First-principles data

DFT (r2SCAN) predicts that the (010) surface of W4Mo in Fmmm (4.5 Å film) has a work function of 4.62 eV.
PW91 gives a thin film exposing the (100) face of titanium monosilicide (approx. thickness 7 Å, Zr instead of the outermost Ti) a work function of 3.28 eV.
PBEsol+D3(BJ) predicts that a sheet of SnGeBi4Se8 in Cm (2 layers) (remark: doubtful) has a work function of 5.38 eV.
DFT (LDA) predicts that a (11-20) slab of RuIr in P-6m2 (8.1 Å thick film) has a work function of 5.12 eV.